Simulation summary

| compound | space group | case | method | remark | WF [eV] |
|---|---|---|---|---|---|
| Ga3NPSb | Imm2 | (100) surface, 3.7 Å film | r²SCAN | - | 4.35 |
| IrSnSe4 | C2/m | sheet, 1 layer | rVV10 | - | 5.83 |
| intermetallic Ag₂Cu₄Al (112̄0) | R3m | 4.1 Å thick film | r2SCAN+D3(BJ)-ATM | - | 4.45 |
| CaNi₄Si₂ (calcium nickel silicide) | P4₂/mnm | (001) slab, 3.6 Å thick film | r²SCAN | - | 3.70 |
| intermetallic Sc₄RhPd₃ (110) | P4/mmm | 4.5 Å thick film | r²SCAN | - | 3.47 |
| Sr3MgIn | Cmcm | (001) surface, 5.8 Å film | r²SCAN | - | 2.69 |
| BaMnP₂Se₈ (101̄0) | P3̄ | 5.3 Å thick film | r2SCAN+rVV10 | - | 5.46 |
| SrAgO₂ (strontium silver oxide) | C2/m | (110) slab, 20.0 Å thick film | PBEsol | - | 5.38 |
| TaOsSb (tantalum osmium antimonide) | - | (110)-oriented film, ~13 Å thick, indexed on the ordered crystal's axes, outermost Sb replaced by Bi | r²SCAN | - | 4.17 |
| PbTe₃ (lead telluride) | P4/nmm | (100) slab, 6.7 Å thick film | PBEsol | - | 4.58 |
| intermetallic NiCu₄Al₂ (010) | Cm | 8.9 Å thick film | mTASK | - | 4.19 |
| intermetallic Rh₅Cu (110) | P4/mmm | 7.6 Å thick film | MGGAC | - | 5.11 |
| Cu₂MoCl₆ (copper molybdenum chloride) | R3̄ | nanosheet, 1-layer-thick film | PBEsol+SOC | - | 5.71 |
| intermetallic TaPt (100) | Pmma | 16.1 Å thick film | r²SCAN | - | 4.89 |
| intermetallic MoCoGa (100) | I4mm | 11.0 Å thick film | PBEsol | - | 4.13 |
| intermetallic Ti₆Ta₂Mo (112̄0) | P3̄ | 11.8 Å thick film | PBEsol | - | 3.57 |
| MgHf₂S₄ (magnesium hafnium sulfide) | C2/m | (001) slab, 5.5 Å thick film | r2SCAN+rVV10 | - | 5.37 |
| RuCoCu2 | P4/mmm | (110) surface, 5.3 Å film | r²SCAN | doubtful: the cell isn't fully relaxed | 4.54 |
| intermetallic Ba₄Au₃ | - | (101̄1)-oriented film, thickness ≈ 9 Å, Sr substituted for the outermost Ba | BLYP | - | 1.06 |
| L10 VIr | P4/mmm | (101) surface, 17.4 Å film | LDA | - | 4.41 |
| UCuSb₂ (uranium copper antimonide) | P4/nmm | (101) slab, 3.9 Å thick film | PBEsol | - | 4.36 |
| La3AuGa2 | P4/mmm | (110) surface, 10.6 Å film | rMS-RPBEl | - | 2.60 |
| La3Si2C2 | I4/mmm | (100) surface, 7.6 Å film | LDA | - | 3.14 |
| BaIrGe (barium iridium germanide) | P4/nmm | (100) slab, 10.5 Å thick film | r2SCAN+SOC | - | 2.50 |